According to PET-OMat-S (machine-learned potential), tetragonal Co4Cu3Si (I4/mmm, No. 139) has a bulk modulus of 177 GPa.
At the HSE06+D3(BJ) level, orthorhombic C3H5N3O8 (Cmc21, No. 36) (-1.5% biaxial strain in the (001) plane) shows a theoretical smallest direct gap of 5.612 eV.
At the PET-OMat-S (machine-learned potential) level, monoclinic Al7Cu2NiRu4 (C2/m, No. 12) shows a lowest optical phonon at the zone centre (negative if imaginary) of 122.4 cm⁻¹.
According to DFT (LDA), C2H12Ga2N2 (P21/c) (at 8 GPa) has a hole mass (harmonic mean over directions) of 1.353 m_e.
At the OFR2 level, tetragonal Co2Si2Y (I4/mmm, No. 139) shows a volume of 14.3 Å³/atom.
According to vdW-DF2, orthorhombic La4O8Pt (Cmmm, No. 65) has a theoretical smallest direct gap of 2.253 eV.
At the DFT (PBEsol) level, monoclinic Co3Ni4Pd (C2/m, No. 12) (-1% biaxial strain in the (100) plane) shows a density of states within about 0.2 eV of the Fermi level of 1.092 states/eV per atom, a spin polarisation near the Fermi level of -70.85 %, a largest spin moment on one atom of 1.720 μB, an energy relative to the unstrained cell of 2.176 meV/atom and a mean in-plane stress, positive in tension of -3.265 GPa.
At the HSE06+D3(BJ) level, trigonal NbSe6Te2Zr3 (P3m1, No. 156) (on the lattice of NbMo3Se6Te2) shows a density of states within about 0.4 eV of the Fermi level of 0.518 states/eV per atom.
At the rev-vdW-DF2 level, HfZrSTeSe2 (Pm) (-2.25% biaxial strain in the (100) plane) shows a density of states within about 0.2 eV of the Fermi level of 0.198 states/eV per atom, an energy relative to the unstrained cell of 9.863 meV/atom and a mean in-plane stress, positive in tension of -2.597 GPa.
According to DFT (PBEsol), Sr2Ni4CuSb3 (P-4m2) has an energy of formation of -0.47 eV/atom.
At the PET-OMat-S (machine-learned potential) level, tetragonal NbRu8 (I4/mmm, No. 139) shows an energy of formation of 0.05 eV/atom.
According to DFT (LDA), orthorhombic AgCoCuNi (Pmm2, No. 25) (+0.5% uniaxial strain along [001]) has a density of states within about 0.2 eV of the Fermi level of 1.143 states/eV per atom, a mean Fermi velocity of 2.378 10⁵ m/s, a spin polarisation near the Fermi level of -64.41 %, a largest spin moment on one atom of 1.549 μB, a magnetocrystalline anisotropy (positive for an easy axis) of 0.068 meV/atom and a magnetocrystalline anisotropy per volume (positive for an easy axis) of 0.921 MJ/m³.
According to rev-vdW-DF2, monoclinic Ge2NiPd (P21/m, No. 11) (-1.2% uniaxial strain along [001]) has a volume of 15.3 Å³/atom.
According to DFT (PBEsol), orthorhombic BaMnP2V (F222, No. 22) (remark: not the ground state) has a volume of 18.5 Å³/atom.
At the DFT (PBEsol) level, triclinic Cu6NiRh4Ru (P-1, No. 2) shows a density of states within about 0.4 eV of the Fermi level of 1.052 states/eV per atom.
According to PET-OMat-S (machine-learned potential), monoclinic V3W2 (C2/m, No. 12) has a bulk modulus of 219 GPa.
At the HSE06+D3(BJ) level, C3H10Cl2N2O4 (P-1) shows an energy of formation of -0.20 eV/atom.
According to r2SCAN+D3(BJ), TiZrPtS6 (P3m1) (at 2 GPa) has a theoretical smallest direct gap of 0.314 eV.
According to DFT (LDA), rhombohedral Cl6KNaSr2 (R3, No. 146) (remark: doubtful) has a hole mass (harmonic mean over directions) of 1.797 m_e.
According to PET-OMat-S (machine-learned potential), Na2CuSbS4 (Amm2) has an energy relative to the I-42m order of 107.7 meV/atom.
According to MACE-MPA-0 (machine-learned potential), rhombohedral CHfN4Zr4 (R3m, No. 160) (remark: without LO-TO splitting) has a top optical phonon of 528 cm-1.
According to SOGGA11-X, CS2 (P42/mnm) (at 4 GPa) has a theoretical band gap of 4.69 eV.
At the EAM (force field) level, tetragonal AlPt5 (P4/mmm, No. 123) (remark: without LO-TO splitting) shows a top optical phonon of 280 cm-1.
According to PET-OMAD-S+D3(BJ) (machine-learned potential), orthorhombic Cl5Na4Tl (Immm, No. 71) has a shear modulus (Hill average) of 13.72 GPa, a Young's modulus (Hill average) of 35.40 GPa, a Poisson's ratio (Hill average) of 0.290, a longitudinal speed of sound in a polycrystal of 3.691 km/s, a transverse speed of sound in a polycrystal of 2.007 km/s and an elastic Debye temperature of 234.1 K.
At the MACE-MPA-0 (machine-learned potential) level, MgCo2 (Fd-3m) shows a shear modulus (Hill average) of 57.08 GPa, a Young's modulus (Hill average) of 149.1 GPa, an elastic constant C11 of 189.2 GPa, an elastic constant C12 of 97.61 GPa, an elastic constant C44 of 66.13 GPa and a Poisson's ratio (Hill average) of 0.306.
At the DFT (r2SCAN) level, orthorhombic Hf3OSi (Cmcm, No. 63) (+2.25% shear strain between [100] and [010]) shows a mean distance to the nearest neighbour of 2.325 Å, a shortest distance from Hf to its first shell of neighbours of 2.181 Å and a longest distance from Hf to its first shell of neighbours of 2.394 Å.
According to DFT (PBEsol), hexagonal C2NbTa (P-6m2, No. 187) (at 10 GPa) has a density of states within about 0.2 eV of the Fermi level of 0.399 states/eV per atom and a mean Fermi velocity of 4.490 10⁵ m/s.
According to DFT (r2SCAN), Rh8AgAu (P2/m) has a theoretical band gap of 0.00 eV.
At the HLE17 level, monoclinic C6H8As2 (P21/c, No. 14) (at 8 GPa) shows a hole mass (harmonic mean over directions) of 0.372 m_e.
According to HSE06+D3, C4H5N3O2 (P1) (at 1 GPa) has a theoretical band gap of 3.21 eV.
According to DFT (r2SCAN), trigonal AgCo8Ni (P3m1, No. 156) (remark: doubtful: it includes the strain energy of another functional's geometry) has an energy of formation of 0.11 eV/atom.
According to SevenNet-l3i5 (machine-learned potential), tetragonal FeHfMnRh (P-42m, No. 111) has a highest zone-centre vibration of the computed cell of 243.0 cm⁻¹ and an energy relative to the F-43m order of -38.95 meV/atom.